First-principles data

DFT-r2SCAN predicts that Ga₂ZrO₅ (P2/c) has a net moment of 0.00 μB/atom.

DFT-r2SCAN predicts that ordered Sn₀.₇₅Si₀.₂₅ (Im3̄m) has a net moment of 0.00 μB/atom.

rev-vdW-DF2 predicts that NaAuNb4Br4F24 (P-1) has a net moment of 0.00 μB/atom.

r2SCAN+U predicts that LaMnHfO₅ (P4/nmm) has a net moment of 0.00 μB/atom.